one adsorbed manganese atom at a step with a triangular microfacet (B type) on the (111) surface of copper by transition-state theory on r2SCAN+rVV10 (remark: this method missed its lab check on barriers; only a scale, as the barrier is under 3 kT) → rate per path of hopping on the terrace (25 °C) 5.3e+11 s⁻¹, rate per path of hopping on the terrace (100 °C) 6.6e+11 s⁻¹, rate per path of hopping on the terrace (250 °C) 8.5e+11 s⁻¹, rate per path of hopping on the terrace (400 °C) 9.8e+11 s⁻¹
single Rh adatom at a B-type step on Rh(111) with Mn in every other edge site by transition-state theory on r2SCAN+rVV10 with PBEsol's prefactor (remark: this method missed its lab check on barriers; the adatom is metastable, as it's lower once it enters or rearranges the surface; the added element's arrangement is assumed) → rate per path of hopping on the terrace (25 °C) 6.6e+08 s⁻¹, rate per path of hopping on the terrace (100 °C) 3.4e+09 s⁻¹, rate per path of hopping on the terrace (250 °C) 2.2e+10 s⁻¹, rate per path of hopping on the terrace (400 °C) 6.1e+10 s⁻¹
isolated Ni adatom at the A step of stepped Co(0001) (square microfacet) by transition-state theory on RPBE (remark: the same calculation in r2SCAN+rVV10 missed its lab check on barriers) → rate per path of hopping on the terrace (25 °C) 7.9e+09 s⁻¹, rate per path of hopping on the terrace (100 °C) 2.5e+10 s⁻¹, rate per path of hopping on the terrace (250 °C) 9.5e+10 s⁻¹
single Sb adatom at a close-packed step on vicinal Mo(110) by transition-state theory on PBEsol with r2SCAN+rVV10's prefactor (remark: the same calculation in r2SCAN+rVV10 missed its lab check on barriers) → rate per path of hopping on the terrace (25 °C) 130 s⁻¹, rate per path of hopping on the terrace (100 °C) 14000 s⁻¹, rate per path of hopping on the terrace (250 °C) 3.1e+06 s⁻¹, rate per path of hopping on the terrace (400 °C) 6e+07 s⁻¹
single Ir adatom at an A-type step on Ir(111) with Ru in every other edge site by transition-state theory on PBEsol (remark: the same calculation in r2SCAN+rVV10 missed its lab check on barriers; the added element's arrangement is assumed) → rate per path of hopping on the terrace (25 °C) 1800 s⁻¹, rate per path of hopping on the terrace (100 °C) 130000 s⁻¹, rate per path of hopping on the terrace (250 °C) 1.6e+07 s⁻¹, rate per path of hopping on the terrace (400 °C) 2.4e+08 s⁻¹
single Al adatom at an A-type step on Al(111) by transition-state theory on r2SCAN+rVV10 (remark: this method missed its lab check on barriers; only a scale, as the barrier is under 3 kT) → rate per path of hopping on the terrace (25 °C) 1.1e+12 s⁻¹, rate per path of hopping on the terrace (100 °C) 1.3e+12 s⁻¹, rate per path of hopping on the terrace (250 °C) 1.6e+12 s⁻¹, rate per path of hopping on the terrace (400 °C) 1.7e+12 s⁻¹
single Ru adatom at a square-microfacet (A-type) step on Ru(0001) with Bi occupying every third site along its edge by transition-state theory on RPBE with PBEsol's prefactor (remark: the same calculation in r2SCAN+rVV10 missed its lab check on barriers; the adatom is metastable, as it's lower once it enters or rearranges the surface; functionals disagree on its spin; the added element's arrangement is assumed) → rate per path of hopping on the terrace (25 °C) 8.0 s⁻¹, rate per path of hopping on the terrace (100 °C) 1700 s⁻¹, rate per path of hopping on the terrace (250 °C) 770000 s⁻¹, rate per path of hopping on the terrace (400 °C) 2.3e+07 s⁻¹